* zirconium iron palladium silicide (ZrFePdSi2) (I-4m2), (100) surface, d_slab = 3.9 Å: PBEsol (remark: doubtful) average DOS within approximately ±0.2 eV of the Fermi level 0.791 states/eV per atom
* LiAg3Cl4 (C2/m), (100) surface, 6.4 Å film: PBE ionization potential 5.88 eV